Relaxed structures from a DFT study of Si in place of Hf at the 180° domain wall on (010) in polar orthorhombic (Pca21) Hf0.5Zr0.5O2

They can include metastable forms and reference structures, such as a clean host or a free molecule. Learned potentials proposed many of the starting structures, and made any amorphous part.

The defect with the wall at one place (Hf43O176SiZr44), relaxed in r2SCAN+rVV10:
264
Lattice="5.1317 5.1459 0 -5.1317 5.1459 0 -0.1282 0.0544 54.5146" pbc="T T T"
Hf 0.099 2.522 1.15
Zr -2.43 5.24 1.172
Zr 2.702 5.24 1.172
Hf 0.099 7.668 1.15
O -0.706 0.803 2.191
O 1.856 1.916 2.154
O -0.706 5.949 2.191
O 1.856 7.062 2.154
O -0.833 3.409 2.713
O -0.833 8.555 2.713
O -3.399 4.457 2.76
O 1.733 4.457 2.76
Zr -2.565 2.754 3.79
Zr 2.567 2.754 3.79
Hf 0.001 5.032 3.807
Hf 0.001 10.178 3.807
O -1.26 1.411 4.762
O -3.842 6.38 4.759
O 1.29 6.38 4.759
O -1.26 6.557 4.762
O -1.253 3.973 5.15
O 3.879 3.973 5.15
O 1.294 3.816 5.153
O 1.294 8.962 5.153
Hf 0.008 2.449 6.102
Zr -2.556 5.335 6.11
Zr 2.576 5.335 6.11
Hf 0.009 7.595 6.102
O -0.699 0.733 7.092
O 1.855 1.951 7.067
O -0.699 5.879 7.092
O 1.855 7.097 7.067
O -0.707 3.302 7.782
O -3.283 4.527 7.808
O 1.849 4.527 7.808
O -0.707 8.448 7.782
Zr -2.573 2.764 8.76
Zr 2.559 2.764 8.76
Hf -0.008 5.017 8.767
Hf -0.008 10.163 8.767
O -1.282 1.392 9.719
O -3.864 6.392 9.716
O 1.268 6.392 9.716
O -1.281 6.538 9.719
O 1.268 3.809 10.12
O -1.281 3.976 10.117
O 3.851 3.976 10.117
O 1.268 8.955 10.12
Hf -0.028 2.453 11.061
Zr -2.592 5.326 11.073
Zr 2.54 5.326 11.073
Hf -0.028 7.599 11.061
O 1.747 1.901 12.077
O -0.814 5.939 12.115
O 4.318 5.939 12.115
O 1.747 7.046 12.077
O -0.743 3.347 12.706
O -3.317 4.489 12.735
O 1.815 4.489 12.735
O -0.743 8.493 12.706
Zr -2.525 2.707 13.702
Zr 2.606 2.707 13.702
Hf 0.027 5.06 13.716
Hf 0.027 10.206 13.716
O -1.215 1.471 14.815
O -3.795 6.298 14.803
O 1.336 6.298 14.803
O -1.215 6.617 14.815
O 1.244 3.663 14.972
O -1.306 4.098 14.981
O 3.825 4.098 14.981
O 1.244 8.809 14.972
Hf -0.079 2.587 16.132
Zr -2.651 5.186 16.13
Zr 2.48 5.186 16.13
Hf -0.079 7.733 16.132
O 1.189 1.538 17.378
O -1.352 3.613 17.387
O -3.936 4.151 17.38
O 1.195 4.151 17.38
O -1.364 6.226 17.389
O 3.767 6.226 17.388
O 1.189 6.684 17.378
O -1.352 8.759 17.387
Zr 2.483 2.58 18.627
Hf -0.089 5.175 18.623
Hf 5.043 5.175 18.623
Zr 2.483 7.726 18.627
O 1.138 3.666 19.783
O -1.413 4.102 19.792
O 3.719 4.102 19.792
O 1.138 8.812 19.783
O 1.036 1.147 19.952
O 1.036 6.292 19.952
O -1.516 6.614 19.966
O 3.616 6.614 19.966
Hf -0.2 2.706 21.041
Hf -0.2 7.852 21.041
Zr -2.779 5.058 21.055
Zr 2.353 5.058 21.055
O -1.99 3.276 22.029
O 3.142 3.276 22.029
O 0.567 4.42 22.058
O 0.567 9.566 22.058
O 0.63 1.831 22.654
O -1.931 5.861 22.692
O 3.2 5.861 22.692
O 0.63 6.977 22.654
Hf -0.151 0.167 23.697
Hf -0.151 5.313 23.697
Zr -2.718 7.585 23.685
Zr 2.413 7.585 23.685
O 1.105 3.792 24.645
O -1.444 3.954 24.642
O 3.688 3.953 24.643
O 1.105 8.939 24.646
O 1.101 1.23 25.049
O 1.101 6.376 25.049
O -1.448 6.517 25.051
O 3.683 6.517 25.051
Hf -0.172 2.751 25.989
Zr -2.738 5 25.996
Zr 2.393 4.999 25.995
Hf -0.173 7.897 25.989
O -2.043 3.232 26.945
O 3.089 3.232 26.947
O 0.51 4.473 26.97
O 0.513 9.617 26.973
O 0.51 1.896 27.68
O -2.046 5.806 27.707
O 3.086 5.807 27.704
O 0.508 7.042 27.681
Zr -2.748 7.569 28.65
Zr 2.382 7.568 28.646
Hf -0.183 0.18 28.656
Hf -0.182 5.323 28.658
O 1.085 3.807 29.583
O -1.466 3.93 29.582
O 3.669 3.936 29.585
O 1.083 8.955 29.591
O 1.082 1.234 30.018
O 1.082 6.386 30.016
O -1.467 6.502 30.02
O 3.663 6.505 30.018
Hf -0.192 2.752 30.94
Zr -2.756 4.986 30.94
Zr 2.372 4.997 30.948
Hf -0.193 7.899 30.936
O -2.07 3.224 31.898
O 3.052 3.225 31.881
O 0.473 4.482 31.901
O 0.501 9.606 31.942
O 0.481 1.891 32.633
O 0.466 7.058 32.641
O -2.084 5.794 32.66
O 3.048 5.811 32.663
Hf -0.205 0.183 33.613
Hf -0.215 5.318 33.599
Zr -2.764 7.552 33.587
Zr 2.34 7.585 33.614
O 1.051 3.789 34.489
O -1.49 3.936 34.535
O 3.645 3.919 34.488
O 1.045 8.967 34.637
O 1.051 6.37 34.945
O 1.06 1.236 34.99
O -1.481 6.495 34.97
O 3.639 6.498 34.955
Zr 2.331 4.954 35.797
Hf -0.216 2.731 35.904
Zr -2.762 5.031 35.93
Hf -0.233 7.903 35.939
O 2.95 3.169 36.747
O -2.121 3.226 36.768
O 0.479 4.428 36.815
O 0.251 9.677 37.017
O 3.033 5.743 37.547
O 0.59 7.07 37.547
O -1.972 5.788 37.597
O 0.255 1.735 37.659
Si 4.557 5.426 38.199
Hf 0.025 5.357 38.539
Zr -2.572 7.535 38.579
Zr 2.548 7.634 38.552
O -1.148 9.198 39.22
O -1.22 3.934 39.393
O 1.323 3.867 39.357
O -3.755 3.798 39.484
O -1.145 1.26 39.675
O -1.189 6.539 39.837
O 1.341 6.41 39.86
O -3.721 6.534 39.985
Hf 0.055 2.756 40.729
Zr -2.562 5.023 40.727
Zr 2.642 5.018 40.74
Hf 0.073 7.975 40.731
O -1.841 8.399 41.609
O -1.843 3.198 41.658
O -4.422 4.521 41.747
O 0.733 4.49 41.696
O 3.296 5.824 42.443
O 0.703 7.084 42.424
O 0.666 1.964 42.489
O -1.863 5.818 42.463
Hf 0.034 0.221 43.428
Hf 0.029 5.354 43.379
Zr -2.542 7.593 43.371
Zr 2.596 7.601 43.388
O -3.827 3.84 44.335
O 1.304 3.845 44.325
O -1.247 3.959 44.318
O -1.256 9.1 44.304
O 1.295 6.408 44.745
O -1.257 1.387 44.767
O -3.819 6.423 44.771
O -1.252 6.536 44.751
Hf 0.028 2.787 45.674
Zr -2.533 5.023 45.684
Zr 2.586 5.021 45.681
Hf 0.023 7.924 45.672
O -1.839 3.267 46.641
O -1.842 8.411 46.636
O -4.424 4.499 46.661
O 0.711 4.497 46.665
O 0.686 1.928 47.371
O -1.862 5.84 47.393
O 3.262 5.835 47.395
O 0.692 7.07 47.364
Hf -0.008 0.202 48.339
Hf -0.007 5.349 48.344
Zr -2.575 7.606 48.333
Zr 2.559 7.603 48.333
O -3.874 3.824 49.301
O 1.258 3.825 49.303
O -1.289 3.978 49.3
O -1.29 9.123 49.299
O -1.29 1.418 49.694
O -3.871 6.382 49.688
O 1.26 6.383 49.689
O -1.289 6.565 49.693
Hf 0.004 2.763 50.636
Hf 0.004 7.91 50.636
Zr -2.563 5.042 50.653
Zr 2.569 5.042 50.654
O -1.71 3.353 51.703
O -1.709 8.5 51.703
O -4.275 4.371 51.752
O 0.857 4.37 51.753
O 0.706 1.836 52.252
O -1.856 5.889 52.29
O 3.276 5.889 52.291
O 0.706 6.982 52.252
Hf -0.109 0.124 53.29
Hf -0.109 5.27 53.29
Zr -2.714 7.707 53.265
Zr 2.418 7.707 53.265
O -1.348 1.58 54.465
O 1.209 3.794 54.482
O -1.338 4.058 54.49
O 3.794 4.058 54.49
O -3.929 6.273 54.496
O 1.202 6.272 54.496
O -1.348 6.726 54.465
O 1.209 8.94 54.481

The defect with the wall at one place (Hf43O176SiZr44), relaxed in r2SCAN+rVV10:
264
Lattice="5.1317 5.1459 0 -5.1317 5.1459 0 -0.1282 0.0544 54.5146" pbc="T T T"
O -1.277 1.509 -0.003
O 1.278 3.729 0.012
O -1.268 3.982 0.026
O 3.864 3.982 0.026
O -3.86 6.203 0.031
O 1.272 6.203 0.031
O -1.277 6.654 -0.003
O 1.278 8.875 0.012
Hf 0.052 2.504 1.197
Zr -2.477 5.23 1.217
Zr 2.655 5.23 1.217
Hf 0.052 7.65 1.197
O -0.743 0.783 2.237
O 1.821 1.915 2.198
O -0.742 5.929 2.237
O 1.821 7.061 2.198
O -0.846 3.393 2.77
O -3.414 4.452 2.817
O 1.718 4.451 2.817
O -0.846 8.54 2.77
Zr -2.58 2.743 3.837
Zr 2.552 2.744 3.837
Hf -0.016 5.024 3.856
Hf -0.016 10.171 3.856
O -1.267 1.404 4.809
O -3.849 6.373 4.805
O 1.282 6.372 4.804
O -1.267 6.55 4.809
O 1.289 3.813 5.203
O -1.26 3.961 5.201
O 3.872 3.961 5.201
O 1.289 8.959 5.202
Hf 0.012 2.439 6.149
Hf 0.012 7.585 6.149
Zr -2.553 5.333 6.154
Zr 2.578 5.332 6.155
O -0.677 0.719 7.134
O 1.878 1.954 7.108
O -0.675 5.863 7.131
O 1.879 7.1 7.106
O -0.675 3.295 7.837
O -0.677 8.44 7.836
O -3.253 4.524 7.861
O 1.879 4.526 7.863
Zr -2.545 2.765 8.805
Zr 2.585 2.764 8.809
Hf 0.019 5.012 8.816
Hf 0.019 10.155 8.815
O -3.832 6.397 9.744
O 1.303 6.403 9.742
O -1.248 6.528 9.743
O -1.246 1.38 9.751
O -3.826 3.828 10.176
O 1.304 3.832 10.178
O -1.245 3.949 10.175
O 3.887 3.955 10.177
Hf 0.03 2.436 11.095
Zr -2.535 5.337 11.107
Zr 2.594 5.348 11.1
Hf 0.029 7.583 11.099
O 1.916 1.963 12.04
O -0.664 0.729 12.101
O -0.636 5.852 12.06
O 1.907 7.11 12.057
O -0.629 3.277 12.8
O -3.212 4.523 12.821
O 1.921 4.54 12.819
O -0.645 8.444 12.792
Zr 2.601 2.783 13.747
Zr -2.503 2.75 13.773
Hf 0.052 5.016 13.759
Hf 0.042 10.152 13.772
O -3.808 6.416 14.647
O -1.214 6.546 14.648
O 1.328 6.398 14.694
O -1.207 1.368 14.797
O -3.801 3.837 15.113
O 1.318 3.84 15.129
O -1.214 3.965 15.104
O -1.222 9.099 15.149
Zr -2.494 5.381 15.957
Hf 0.07 2.432 16.099
Zr 2.6 5.304 16.09
Hf 0.054 7.604 16.063
O 1.958 7.109 16.927
O -3.114 7.167 16.907
O -0.643 5.908 16.974
O -0.417 0.659 17.178
O -0.754 3.267 17.705
O -3.197 4.594 17.705
O 1.808 4.547 17.755
O -0.418 8.601 17.816
Si -4.721 4.909 18.359
Zr -2.711 2.703 18.71
Zr 2.408 2.801 18.737
Hf -0.187 4.98 18.698
O 0.985 1.139 19.38
O -1.485 6.472 19.517
O 1.058 6.403 19.554
O 3.592 6.541 19.647
O 0.982 9.076 19.833
O 1.027 3.797 19.996
O -1.504 3.93 20.018
O 3.559 3.806 20.14
Hf -0.236 2.365 20.892
Zr -2.805 5.32 20.899
Zr 2.399 5.314 20.888
Hf -0.218 7.584 20.889
O 1.673 1.937 21.773
O 1.674 7.134 21.824
O 4.251 5.822 21.913
O -0.904 5.853 21.861
O -0.867 3.259 22.58
O -3.461 4.51 22.596
O 1.698 4.517 22.619
O -0.831 8.378 22.644
Zr -2.751 2.733 23.546
Zr 2.385 2.741 23.531
Hf -0.184 4.99 23.537
Hf -0.19 10.121 23.585
O 1.101 1.229 24.48
O 1.091 6.371 24.494
O -1.459 6.504 24.502
O 3.674 6.508 24.512
O 1.096 3.786 24.903
O -1.451 3.948 24.896
O 3.663 3.933 24.922
O 1.101 8.936 24.918
Hf -0.189 2.428 25.841
Hf -0.194 7.565 25.843
Zr -2.751 5.306 25.852
Zr 2.369 5.305 25.855
O 1.591 1.876 26.858
O -0.97 5.912 26.903
O 4.164 5.91 26.899
O 1.587 7.02 26.865
O -0.878 3.325 27.487
O -3.447 4.464 27.521
O 1.678 4.459 27.519
O -0.872 8.466 27.494
Zr -2.656 2.683 28.482
Zr 2.478 2.68 28.482
Hf -0.101 5.04 28.5
Hf -0.1 10.185 28.496
O -1.335 1.452 29.599
O -3.917 6.276 29.588
O 1.214 6.275 29.589
O -1.336 6.597 29.601
O 1.129 3.646 29.755
O -1.423 4.072 29.761
O 3.707 4.073 29.761
O 1.129 8.793 29.757
Hf -0.182 2.562 30.912
Zr -2.749 5.173 30.912
Zr 2.383 5.173 30.911
Hf -0.181 7.709 30.913
O 1.107 1.535 32.161
O -1.432 3.601 32.17
O -4.016 4.14 32.167
O 1.116 4.14 32.166
O -1.447 6.206 32.17
O 3.685 6.206 32.17
O 1.107 6.681 32.161
O -1.432 8.747 32.17
Zr 2.415 2.571 33.41
Hf -0.152 5.174 33.408
Hf 4.979 5.174 33.408
Zr 2.415 7.717 33.41
O 1.091 3.666 34.571
O -1.462 4.096 34.577
O 3.669 4.096 34.577
O 1.091 8.812 34.572
O 0.992 1.141 34.732
O 0.991 6.287 34.732
O -1.559 6.614 34.745
O 3.573 6.614 34.745
Hf -0.238 2.701 35.826
Zr -2.816 5.06 35.841
Zr 2.316 5.06 35.841
Hf -0.238 7.847 35.826
O -2.017 3.281 36.814
O 3.115 3.281 36.815
O 0.539 4.416 36.842
O 0.539 9.562 36.842
O 0.623 1.831 37.431
O 0.623 6.977 37.431
O -1.939 5.863 37.471
O 3.193 5.863 37.471
Hf -0.156 0.171 38.481
Hf -0.156 5.317 38.481
Zr -2.723 7.584 38.47
Zr 2.409 7.584 38.47
O 1.109 3.797 39.429
O -1.441 3.955 39.426
O 3.691 3.955 39.426
O 1.109 8.943 39.429
O -4.026 6.377 39.831
O 1.105 6.377 39.831
O -1.443 6.522 39.834
O 3.689 6.522 39.834
Hf -0.159 2.753 40.773
Zr -2.726 5.005 40.781
Zr 2.406 5.005 40.781
Hf -0.159 7.899 40.773
O -2.019 3.24 41.73
O -2.019 8.386 41.73
O 0.535 4.473 41.755
O 0.535 9.619 41.755
O 0.545 1.902 42.462
O -2.01 5.81 42.488
O 3.122 5.81 42.488
O 0.545 7.048 42.462
Hf -0.14 0.185 43.441
Hf -0.14 5.331 43.441
Zr -2.705 7.573 43.433
Zr 2.426 7.573 43.433
O 1.136 3.815 44.372
O -1.414 3.94 44.37
O 3.717 3.939 44.37
O 1.136 8.961 44.372
O -1.415 1.369 44.801
O -3.998 6.385 44.798
O 1.134 6.385 44.798
O -1.415 6.515 44.801
Hf -0.131 2.756 45.723
Zr -2.697 5.003 45.732
Zr 2.434 5.003 45.732
Hf -0.131 7.902 45.723
O -1.988 3.244 46.686
O 0.567 4.47 46.712
O -1.988 8.39 46.686
O 0.567 9.615 46.712
O 0.561 1.903 47.413
O -1.994 5.812 47.439
O 3.138 5.812 47.439
O 0.561 7.049 47.413
Hf -0.13 0.181 48.39
Hf -0.13 5.327 48.39
Zr -2.696 7.579 48.383
Zr 2.436 7.579 48.383
O 1.144 3.804 49.348
O -1.404 3.953 49.346
O 3.728 3.953 49.346
O 1.144 8.95 49.348
O -1.402 1.396 49.741
O -3.984 6.358 49.736
O 1.147 6.358 49.736
O -1.402 6.542 49.741
Hf -0.101 2.74 50.684
Zr -2.668 5.022 50.703
Zr 2.463 5.022 50.703
Hf -0.101 7.886 50.684
O -1.82 3.323 51.74
O -1.82 8.469 51.74
O -4.387 4.358 51.788
O 0.745 4.358 51.788
O 0.623 1.827 52.303
O -1.941 5.856 52.344
O 3.191 5.856 52.344
O 0.624 6.973 52.303
Hf -0.178 0.112 53.341
Zr 2.349 2.538 53.318
Hf -0.179 5.257 53.341
Zr 2.349 7.684 53.318

The defect with the wall at one place (Hf43O176SiZr44), relaxed in r2SCAN+rVV10:
264
Lattice="5.1317 5.1459 0 -5.1317 5.1459 0 -0.1282 0.0544 54.5146" pbc="T T T"
O -1.295 3.979 -0.004
O 3.837 3.979 -0.004
O -3.877 6.196 0.009
O 1.255 6.196 0.009
Hf 0.024 2.499 1.18
Zr -2.507 5.215 1.202
Zr 2.624 5.215 1.202
Hf 0.024 7.645 1.18
O 1.779 1.888 2.18
O -0.782 5.924 2.216
O 4.35 5.924 2.216
O 1.779 7.034 2.18
O -0.914 3.388 2.732
O -0.914 8.534 2.732
O -3.479 4.424 2.78
O 1.652 4.424 2.78
Zr -2.636 2.726 3.817
Zr 2.495 2.726 3.817
Hf -0.072 5.005 3.832
Hf -0.072 10.15 3.832
O -1.328 1.383 4.782
O -3.91 6.349 4.778
O 1.222 6.349 4.778
O -1.328 6.529 4.782
O 1.224 3.788 5.173
O -1.323 3.942 5.17
O 3.809 3.942 5.17
O 1.224 8.934 5.173
Hf -0.056 2.417 6.124
Zr -2.622 5.306 6.132
Zr 2.51 5.306 6.132
Hf -0.057 7.563 6.124
O 1.796 1.923 7.081
O -0.757 5.843 7.106
O 4.374 5.844 7.107
O 1.796 7.069 7.081
O -0.766 3.27 7.801
O -3.341 4.494 7.826
O 1.791 4.495 7.826
O -0.766 8.415 7.801
Zr -2.631 2.732 8.779
Zr 2.5 2.731 8.78
Hf -0.067 4.983 8.786
Hf -0.067 10.128 8.786
O -1.337 1.356 9.729
O -3.921 6.359 9.723
O 1.213 6.36 9.725
O -1.338 6.501 9.726
O 1.21 3.781 10.133
O -1.338 3.936 10.135
O 3.794 3.937 10.135
O 1.211 8.926 10.135
Hf -0.077 2.417 11.074
Zr -2.645 5.295 11.085
Zr 2.487 5.297 11.083
Hf -0.078 7.561 11.074
O 1.721 1.878 12.066
O -0.845 5.885 12.107
O 4.283 5.891 12.117
O 1.717 7.021 12.079
O -0.78 3.294 12.729
O -3.362 4.448 12.748
O 1.769 4.454 12.743
O -0.775 8.441 12.724
Zr -2.583 2.687 13.723
Zr 2.546 2.686 13.716
Hf -0.02 5.022 13.722
Hf -0.023 10.168 13.726
O -1.268 1.436 14.834
O -3.832 6.276 14.751
O 1.289 6.282 14.783
O -1.265 6.576 14.805
O 1.205 3.664 15.003
O -1.351 4.064 14.987
O 3.774 4.061 14.977
O 1.208 8.812 15.029
Hf -0.12 2.56 16.129
Zr -2.682 5.186 16.134
Zr 2.458 5.187 16.141
Hf -0.118 7.665 16.118
O 1.248 1.554 17.258
O 1.237 6.706 17.322
O -1.324 3.593 17.416
O 1.238 4.143 17.442
O -1.327 6.197 17.352
O 3.784 6.214 17.408
O -1.322 8.746 17.379
O -3.859 4.132 17.507
Zr 2.465 2.587 18.616
Hf -0.104 5.142 18.624
Hf 5.022 5.124 18.595
Zr 2.466 7.744 18.67
O -4.008 6.22 19.738
O -1.346 4.105 19.846
O 3.791 4.1 19.811
O 1.11 6.224 19.845
O 1.223 3.651 19.893
O -1.451 6.655 19.895
O -1.485 1.503 20.018
O 1.242 8.777 20.023
Hf -0.123 2.626 21.092
Zr 2.453 5.125 21.101
Zr -2.751 5.159 21.105
Hf -0.156 7.723 21.125
O 1.351 1.608 22.08
O 3.439 3.525 22.1
O -1.641 3.547 22.212
O 0.964 4.127 22.296
O 1.273 6.696 22.321
O -1.311 6.183 22.362
O 0.794 9.41 22.482
O 3.965 6.084 22.61
Zr -2.699 7.654 23.484
Hf -0.081 5.211 23.593
Si 5.008 5.162 23.552
Zr 2.525 7.639 23.656
O 4.015 4.203 24.528
O -4.247 6.095 24.538
O -1.319 4.096 24.705
O 1.287 3.615 24.759
O 1.028 6.242 24.898
O -1.586 6.651 24.921
O 1.376 8.692 24.885
O 3.54 6.681 25.133
Hf -0.125 7.848 25.945
Hf -0.169 2.77 25.983
Zr -2.792 5.084 25.958
Zr 2.479 5.063 25.966
O -1.872 8.503 26.891
O -1.852 3.412 27.029
O 0.689 4.438 26.993
O 0.606 9.582 26.973
O 0.829 1.775 27.412
O -1.807 5.93 27.561
O 3.269 5.903 27.643
O 0.733 7.017 27.56
Hf -0.075 0.202 28.606
Hf -0.071 5.35 28.593
Zr -2.616 7.618 28.556
Zr 2.494 7.624 28.61
O 1.193 3.815 29.538
O 3.776 3.986 29.531
O 1.187 8.981 29.55
O -1.356 4.01 29.575
O -3.943 6.428 29.901
O -1.37 6.568 29.943
O -1.353 1.416 29.967
O 1.182 6.41 29.958
Hf -0.079 2.8 30.894
Zr 2.483 5.033 30.893
Zr -2.657 5.052 30.9
Hf -0.086 7.932 30.893
O -1.948 8.419 31.842
O -1.953 3.281 31.851
O -4.536 4.519 31.859
O 0.615 4.513 31.873
O 0.622 1.929 32.566
O -1.938 5.85 32.599
O 3.183 5.846 32.599
O 0.604 7.087 32.582
Zr -2.643 7.607 33.549
Zr 2.486 7.607 33.547
Hf -0.081 0.219 33.555
Hf -0.077 5.365 33.559
O 1.19 3.846 34.479
O -1.358 3.973 34.477
O 3.773 3.971 34.475
O 1.189 8.996 34.476
O -1.359 1.396 34.911
O -3.942 6.423 34.908
O 1.19 6.422 34.913
O -1.36 6.542 34.914
Hf -0.083 2.791 35.833
Zr -2.65 5.03 35.839
Zr 2.483 5.029 35.84
Hf -0.082 7.937 35.833
O -1.964 3.261 36.779
O -4.54 4.512 36.804
O 0.593 4.512 36.806
O -1.962 8.407 36.779
O 0.59 1.937 37.527
O 0.589 7.083 37.527
O -1.964 5.833 37.552
O 3.169 5.834 37.551
Hf -0.087 0.214 38.5
Hf -0.087 5.36 38.5
Zr -2.653 7.599 38.491
Zr 2.478 7.599 38.491
O 1.183 3.843 39.419
O -1.366 3.962 39.416
O 3.766 3.962 39.416
O 1.183 8.989 39.419
O -1.367 1.388 39.857
O -3.948 6.416 39.854
O 1.184 6.416 39.854
O -1.367 6.534 39.858
Hf -0.09 2.784 40.774
Zr -2.656 5.022 40.781
Zr 2.475 5.022 40.781
Hf -0.09 7.93 40.774
O -1.97 3.255 41.721
O -4.547 4.505 41.747
O 0.585 4.505 41.747
O -1.97 8.401 41.722
O 0.58 1.93 42.469
O -1.972 5.827 42.494
O 3.159 5.827 42.494
O 0.58 7.076 42.469
Hf -0.097 0.206 43.442
Hf -0.097 5.352 43.442
Zr -2.663 7.593 43.433
Zr 2.469 7.593 43.433
O 1.173 3.835 44.363
O -1.375 3.957 44.361
O 3.756 3.956 44.361
O 1.173 8.981 44.363
O -1.376 1.384 44.798
O -3.957 6.407 44.795
O 1.174 6.407 44.795
O -1.376 6.53 44.798
Hf -0.098 2.776 45.718
Zr -2.664 5.017 45.724
Zr 2.467 5.017 45.724
Hf -0.098 7.921 45.718
O -1.965 3.255 46.674
O -4.541 4.489 46.7
O 0.591 4.489 46.7
O -1.965 8.401 46.674
O 0.576 1.917 47.405
O -1.977 5.826 47.43
O 3.155 5.826 47.43
O 0.576 7.063 47.405
Hf -0.115 0.193 48.382
Hf -0.115 5.339 48.382
Zr -2.682 7.592 48.374
Zr 2.45 7.592 48.374
O 1.152 3.814 49.332
O -1.395 3.964 49.33
O 3.737 3.964 49.33
O 1.152 8.96 49.332
O -1.393 1.403 49.728
O -3.974 6.372 49.724
O 1.158 6.372 49.724
O -1.393 6.549 49.728
Hf -0.098 2.75 50.672
Zr -2.666 5.028 50.687
Zr 2.466 5.028 50.687
Hf -0.099 7.896 50.672
O -1.826 3.328 51.722
O -1.826 8.474 51.722
O -4.391 4.369 51.77
O 0.741 4.368 51.77
O 0.608 1.832 52.289
O -1.952 5.864 52.326
O 3.179 5.864 52.326
O 0.608 6.978 52.289
Zr 2.336 2.539 53.303
Hf -0.196 5.256 53.324
Hf 4.936 5.256 53.324
Zr 2.336 7.685 53.303
O -1.425 1.558 54.496
O 1.123 3.775 54.507
O -1.425 6.703 54.496
O 1.124 8.921 54.507
